First-principles data

Ag(111) surface carrying 4.6 adsorbed hydrogen atoms per nm², with no termination before adsorption, removal of one surface atom as AgH(g), A = 0.86 nm² per surface cell / r2SCAN+rVV10 (remark: not checked against measurements; an upper bound) / E_rem, lowest value among the sites found, any ligands sourced from the surface 3.50 eV
Co at the fcc Ir Σ9 (114)[1-10] symmetric tilt GB, Ir substitutional site, 2.7 Å off the boundary plane, 1 solute/1.25 nm² / r²SCAN (remark: this method missed its lab check) / segregation energy ΔE_seg from a bulk Ir substitutional site (negative if bound) -0.22 eV
bare β-Si3N4(0001), Si atom (bonded to 2 C and 2 N, and to N of the surface) of intact adsorbed SiMe2(NMe2)2, coverage 0.67 per nm² / HSE06 ΔSCF on r2SCAN+rVV10 geometries (remark: its lab check passed, but had no case like this; the surface is metastable, as it has a lower form; at best metastable, as a reacted form is lower) / EB(Si 2p3/2) (adsorbate-free surface E_vac = 0, calibrated to one experimental line) 107.89 eV / XPS chemical shift of Si 2p3/2 from the substrate component 1.07 eV
bare Al(111), gain peak (mostly the antisymmetric C-H stretch of CH3 bonded to Si) in the infrared difference spectrum (after less before, reacting groups only, field normal to the surface, 20 cm-1 line width) of the step SiMe3(NMe2) → SiMe3* + NMe2*, 1.1 nm² cell / r2SCAN+rVV10 (remark: not checked against measurements; the product may have lower forms) / IR band strength gained per cell, quoted for a single line with the same peak height 14 km/mol
amorphous 5:1:3 indium-gallium-zinc oxide, O atom (bonded to 3 In and 1 Zn; 2.66 Å from the defect) at interstitial H (charge -1; as a hydroxyl; nearest metals Zn at 2.5 Å, Zn at 2.8 Å, In at 2.8 Å, In at 2.8 Å and Zn at 2.8 Å) / LAK on r2SCAN geometries (remark: such values missed their lab check; a learned potential made the glass; it may ionize in a larger cell; metals trap two of the electrons, and in HSE06 such forms are almost never as stable as charge +1; includes a lasting rearrangement of the glass) / ¹⁷O C_Q 2.95 MHz
reconstructed SrO-terminated tetragonal SrTiO3(001) after hydroxylation, with bridging OH on two Sr and lattice OH, in which 6.6 OH per nm² have been replaced by Cl, removal of one surface atom as SrCl2(g), A = 1.21 nm² per surface cell / r2SCAN+rVV10 (remark: not checked against measurements; a rebuilt layer, which a real surface needn't reach; an upper bound) / E_rem, lowest value among the sites found, any ligands sourced from the surface 3.81 eV
cleavage of the Si–O bond by H3PO4 in water for the Si(OSiH3)F2-OSiH3 cluster model of SiO2, explicit solvation by 3 further H2O, 1 mol dm⁻³ etchant, by an associative mechanism / ωB97M-V/SMD//B3LYP-D4 (remark: this method missed its lab check) / G(first intermediate, adduct) − G(separated reactants) at 25 °C 28.3 kJ mol⁻¹ / G_rel of the 2nd TS (H transfer, 25 °C, reference: reactants at infinite separation) 50.8 kJ mol⁻¹ / Gibbs free energy of the third intermediate (adduct) relative to the separated reactants at 25 °C 55.1 kJ mol⁻¹
the aqueous cleavage of the Si-Si bond of Si(SiH3)(OH)2-SiH3 (a cluster model of silicon) by OH⁻, 1 further explicit water, etchant at 1 mol/L, associative path / DLPNO-CCSD(T)/CBS//B3LYP-D4 plus ωB97M-V/SMD solvation (remark: this method missed its lab check; with so few waters the barrier may be far off) / ΔG‡ at 25 °C (maximum rise in G from the reactants or any prior minimum) 50.1 kJ mol⁻¹ / common logarithm of the transition-state theory (TST) rate per bond per second in 1 molar etchant at 25 °C 4.0
MgO(100), initially bare, with O swapped for 2 Cl at 0.7 nm⁻², recoil ejection of Cl from the surface, individual trajectory of chlorine recoiling perpendicularly outward from the very top of the slab, initial kinetic energy 5.393 eV, 2 Cl–Mg bonds to the surface, 0 K, 1.41 nm² cell / r2SCAN molecular dynamics / spin moment inside the atomic spheres of the chlorine at 9.72 fs 0.00 μ_B / spin moment inside the atomic spheres of the chlorine at 20.41 fs 0.00 μ_B / spin moment inside the atomic spheres of the chlorine at 29.93 fs 0.00 μ_B / spin moment inside the atomic spheres of the chlorine at 42.03 fs 0.00 μ_B
ZnInGaO4 (indium gallium zinc oxide) [R3m, rhombohedral], aluminum at the gallium position, ordered cell, neutral defect density 1e20 cm⁻³ / HSE06 (partly with r2SCAN force constants) + T-matrix and Boltzmann transport (remark: the same calculation in r2SCAN missed its lab check; the real, disordered material conducts heat much less well) / phonon thermal conductivity parallel to the c-axis at room temperature 17.6 W m-1 K-1
cubic indium oxide, complex formed by a fluorine interstitial defect and gallium at the indium position, charge 0, spin 1/2, on the In site with 6 O at a mean 2.18 Å, about C1 symmetry, nucleus: O with 1 Ga at 2.12 Å and 3 In at 2.16 to 2.21 Å, 2.49 Å from the atom with the most spin / DD-PBE0 on HSE06 geometries / isotropic hyperfine interaction with the oxygen-17 nucleus -23.5 MHz / axial component of the ¹⁷O hyperfine tensor, (A∥ − A_iso)/2 -17.9 MHz / electric quadrupole interaction constant eQV_zz/h of O-17 -0.86 MHz / Voronoi spin population of the atom 0.103 electrons
monoclinic hafnium oxide, complex formed by tin at the hafnium position and tin at the hafnium position, charge +1, spin 1/2, about C1 symmetry, nucleus: Hf with 7 O at 2.03 to 2.21 Å, 2.18 Å from the atom with the most spin / DD-PBE0 on HSE06 geometries / Voronoi spin population of the atom -0.012 electrons
nitrided SiO2 on 4H-SiC(11-20), Si atom (bonded to 1 N at 1.75 Å and 3 C at 1.85 to 1.96 Å; 3.0 Å from the defect's centre; 2.2 Å into the 4H-SiC from the interface) at interstitial H (charge +1; 4.8 Å into the 4H-SiC from the interface) in a stack / PBEsol ΔSCF on HSE06 geometries (remark: atoms' shifts narrowly missed their lab check; one small model of the interface; the frozen core made Si's shifts 12% too large in test molecules) / Si 2p chemical shift relative to the same atom in the absence of the defect 1.01 eV / Si 2p core-level shift in the initial-state approximation, with respect to the same atom in the absence of the defect 1.03 eV / screening part of the defect-induced Si 2p core-level shift (same atom, with vs. without the defect) -0.02 eV
amorphous In-Ga-Zn oxide (In:Ga:Zn = 4:1:1), O atom (of a hydroxyl; neighbours In at 2.23 Å (which has 5 O), In at 2.24 Å (6 O), In at 2.27 Å (6 O); H at 0.987 Å; 0.99 Å from the defect) at two interstitial H from a split H2 (charge 0; as one H on metal and a hydroxyl; the metals nearest to either H are In at 1.8 Å, In at 2.6 Å, In at 2.6 Å, In at 2.6 Å and In at 2.7 Å) / r²SCAN (remark: not checked against measurements; a learned potential made the glass; with the core hole its sign may differ) / initial-state chemical shift of the O 1s binding energy from its mean in the defect-free film 1.29 eV / initial-state O 1s core-level binding energy shift relative to the same atom in the defect-free structure 1.65 eV
monoclinic gallium oxide, complex formed by an oxygen-site vacancy and nitrogen at the oxygen position, O sites: CN = 3 to Ga, d_avg = 1.91 Å, and CN = 4 to Ga, d_avg = 2.01 Å, M = 1 μB (q = 0), 0 μB (q = -1), metastable at q = -1 / HSE06 (remark: one charge is never the lowest (negative U); the host also self-traps holes; such values missed their lab check) / emission linewidth at 0 K for hole capture by the -1 charge state 0.51 eV
a single Nb adatom at a B step (with a triangular microfacet) of Pd(111) / transition-state theory on RPBE with PBEsol's prefactor (remark: the same calculation in r2SCAN+rVV10 missed its lab check on barriers; the adatom is metastable, as it's lower once it enters or rearranges the surface; the slab's magnetism may be an artefact; only a scale, as the barrier is under 3 kT) / per-path rate constant for adatom hopping on the terrace at 25 °C 1.9e+12 s⁻¹ / per-path rate constant for adatom hopping on the terrace at 100 °C 2.2e+12 s⁻¹ / per-path rate constant for adatom hopping on the terrace at 250 °C 2.6e+12 s⁻¹ / per-path rate constant for adatom hopping on the terrace at 400 °C 2.8e+12 s⁻¹